[r2SCAN+rVV10 with HSE06 band edges] P-3m1 La2O3(0001) on Pn-3m Ag2O(100): valence-band edge of La2O3 above that of Ag2O = -0.236 eV, conduction-band edge of La2O3 above that of Ag2O = 4.01 eV
[r2SCAN+rVV10] Pm-3m Ti3AlC(111) on Fm-3m Au(111): interfacial work of separation = 4.15 J m-2, closest atomic contact across the interface = 2.71 Å, junction contact potential = -0.697 eV
[r2SCAN+rVV10] fcc Pt (100) on top of trigonal Ag2BaS2 (10-11), lattice match 2: closest atomic contact across the interface = 2.28 Å, interfacial dipole shift = 2.56 eV
[r2SCAN+rVV10 with HSE06 band edges] cubic Cu3NbSe4 (110)/cubic Li2S (110) heterojunction: valence-band edge of Cu3NbSe4 above that of Li2S = 1.19 eV, conduction-band edge of Cu3NbSe4 above that of Li2S = -0.983 eV
[r2SCAN+rVV10] cubic ZnS (100) on top of orthorhombic SrCO3 (101): interfacial work of separation = 0.798 J m-2, closest atomic contact across the interface = 2.01 Å, interfacial dipole shift = 1.39 eV
[r2SCAN+rVV10] delafossite CuCrO2 (1-102) on top of cubic LaP (100): interfacial work of separation = 1.03 J m-2, closest atomic contact across the interface = 2.23 Å, interfacial dipole shift = 0.385 eV
[r2SCAN+rVV10 with HSE06 band edges] Pm-3m TbHg(110) on P-4m2 InGaAs2(100) [zincblende (110)], fit 2 (remark: this method failed a lab check: a barrier's change between two metals on one substrate; 4f levels left out): n-SBH = -0.120 eV, p-SBH = 0.679 eV
[r2SCAN with HSE06 band edges] V3Ge/Si (110) interface: n-SBH = 0.324 eV, p-SBH = 0.795 eV
[r2SCAN+rVV10] P-3m1 ZrTe2(0001) on P-3m1 La2O3(01-11), fit 2: closest atomic contact across the interface = 3.08 Å, interfacial dipole shift = 0.368 eV
[HSE06 + spin-orbit coupling] Zn0.625Cd0.375S0.5625Se0.4375/AlAs1−xPx (x = 0.3125) on a (110) GaAs substrate (remark: this method failed a lab check: barrier for electrons): conduction-band edge of AlAs0.6875P0.3125 above that of Zn0.625Cd0.375S0.5625Se0.4375 = 0.376 eV
[r2SCAN+rVV10 with HSE06 band edges] antifluorite K2Te (111)/cubic BaSnO3 (100) heterojunction: valence-band edge of K2Te above that of BaSnO3 = 1.27 eV, conduction-band edge of K2Te above that of BaSnO3 = 1.46 eV
[r2SCAN+rVV10 with HSE06 band edges] tetragonal ZnGeP2 (110)/cubic CuCl (110) heterojunction: valence-band edge of ZnGeP2 above that of CuCl = 0.280 eV, conduction-band edge of ZnGeP2 above that of CuCl = -0.216 eV
[r2SCAN+rVV10 with HSE06 band edges] face-centered cubic Ag (100)/tetragonal Pb2ZrTiO6 (110) [perovskite (100)] stack (remark: this method failed a lab check: a barrier's change between two metals on one substrate): p-SBH = 2.69 eV
[r2SCAN+rVV10 with HSE06 band edges] tetragonal MgF2 (110)/cubic ZnS (110) heterojunction: valence-band edge of MgF2 above that of ZnS = -4.68 eV, conduction-band edge of MgF2 above that of ZnS = 1.55 eV
[r2SCAN+rVV10] monolayer MoS2 supported on Al (110): unrelaxed work of adhesion = 0.736 J m-2, interlayer spacing at the contact = 2.41 Å, contact work function = 4.02 eV, E_vac(with sheet) − E_vac(without sheet) = 0.528 eV
[r2SCAN+rVV10] P42/mnm IrO2(100) on Fd-3m MgSc2S4(110): closest atomic contact across the interface = 1.94 Å, interfacial dipole shift = -0.0391 eV
[r2SCAN+rVV10] BaMg5Sb4 [P-3m1]: interfacial adhesion work W_adh with Mg(0001) at the r²SCAN+rVV10 level = 0.62 J m-2
[HSE06 + spin-orbit coupling] AlxGa1−xN (x = 0.75)/InxAl1−xN (x = 0.125) on a (10−10) Al0.875Ga0.125N substrate: conduction-band edge of In0.125Al0.875N above that of Al0.75Ga0.25N = -0.370 eV, theoretical band gap Eg of Al0.75Ga0.25N = 4.96 eV, theoretical band gap Eg of In0.125Al0.875N = 4.58 eV
[r2SCAN with HSE06 band edges] BaSb on amorphous ZrO2 (remark: a learned potential made the glass; doubtful): p-SBH = 4.33 eV
[r2SCAN+rVV10 with HSE06 band edges] monolayer GeSe on Ag(100) (remark: this method failed a lab check: a barrier's change between two contacts, against spectra): n-SBH = 0.713 eV, p-SBH = 1.16 eV
[r2SCAN+rVV10] hexagonal PtSb (10-10) on top of monoclinic AlGa3N4 (010) [wurtzite (11-20)]: closest atomic contact across the interface = 2.19 Å, interfacial dipole shift = 0.124 eV
[r2SCAN+rVV10] rhombohedral RbNdO2 (0001) on top of hexagonal ZnO (0001)B, lattice match 3: interfacial work of separation = 1.25 J m-2, closest atomic contact across the interface = 1.87 Å
[r2SCAN+rVV10] Pnma Co2Si(100) on Pm-3m Ca3BiN(110) (remark: this method failed a lab check: work of separation): interfacial work of separation = 2.15 J m-2
[r2SCAN+rVV10] bcc Nb (110) on top of tetragonal WSi2 (001), lattice match 2: interfacial work of separation = 4.47 J m-2, closest atomic contact across the interface = 2.45 Å, junction contact potential = 0.0868 eV